Simulation summary

We ran r2SCAN+rVV10 on the reaction O-H* + SiMe3Cl + MeNH2 → O-SiMe3* + MeNH2·HCl (first ligand exchange) on hydroxylated α-cristobalite SiO2(101) with 4.9 single silanols per nm² (1.63 nm² supercell) (remark: not checked against measurements) and found that its coadsorption energy of the two molecules prior to reaction (negative when bound) is -1.44 eV, its net reaction energy including product desorption, from separated reactants to separated products is -0.84 eV, its overall reaction energy at the best site found, separated reactants to separated products is -0.91 eV, its ΔE_rxn from the separated reactants to the adsorbed products, prior to desorption is -2.29 eV and its ΔE_des of the gaseous product is 1.45 eV.